Simulation summary

| Crystal | Case | Method | Remark | Mean energy of the lowest Zr d resonance in the conduction band relative to the VBM [eV] | Minimum energy of the lowest Zr d level in the CB, measured from the valence band maximum [eV] | E_top of the lowest Zr d level in the CB above E_v [eV] | Occupation of the lowest conduction-band Zr d level [%] | Zr character of the lowest Zr d-derived conduction-band level [%] |
|---|---|---|---|---|---|---|---|---|
| MgZnO2 (Pmc2₁) with 6.25% Zr substitution for Mg (1.3×10²¹ cm⁻³) | ordered alloy, neutral dopants in a periodic supercell, undoped r2SCAN lattice parameters, without SOC | HSE06 on r2SCAN geometries | not checked against measurements | 6.26 | 6.07 | 6.31 | 0.0 | 68 |